r²SCAN run on underdense amorphous InGaZnO4 of density 5.24 g/cm³, O atom (of a hydroxyl; neighbours Zn at 1.97 Å (which has 4 O), In at 2.22 Å (5 O), In at 2.46 Å (3 O); H at 0.975 Å; 0.97 Å from the defect) at interstitial H (charge -1; as a hydroxyl; nearest metals Zn at 2.5 Å, In at 2.5 Å, In at 2.6 Å, Zn at 2.6 Å and In at 3.6 Å) (remark: not checked against measurements; a learned potential made the glass; metals trap two of the electrons, and in HSE06 such forms are almost never as stable as charge +1; includes a lasting rearrangement of the glass; without the cell's charged background, about 0.2 eV higher per unit of positive charge; with the core hole its sign may differ) finished: O 1s binding energy shift without final-state effects, relative to the O average in the defect-free film = 0.66 eV, O 1s binding energy shift in the initial-state approximation, relative to the same atom without the defect = 0.98 eV